First-principles data

According to r2SCAN with half a core hole, an O atom (neighbours Ga at 1.95 Å (which has 4 O), In at 2.15 Å (5 O), In at 2.20 Å (5 O), In at 2.31 Å (5 O)) in amorphous InGaZnO4 (defect-free, quenched sample 1, 1 eV broadening, energy scale calibrated to ZnO's measured peak) (remark: such values missed their lab check; a learned potential made the glass) has an oxygen K-edge absorption peak energy (5th of 5 peaks) of 545.2 eV.